{"formula": "low-density a-InGaZnO4 model with ρ = 4.75 g·cm⁻³", "case": "O atom (bonded to 2 In and 2 Zn; 3.85 Å from the defect) at interstitial H (charge +1; as a hydroxyl; nearest metals Ga at 2.4 Å, In at 2.7 Å, Ga at 3.3 Å, Zn at 3.5 Å and Ga at 3.7 Å)", "xc": "DFT (r2SCAN)", "remark": "such values missed their lab check; a learned potential made the glass", "oxygen-17 quadrupolar coupling C_Q [MHz]": -3.66, "asymmetry η_Q of the quadrupole coupling tensor": 0.44}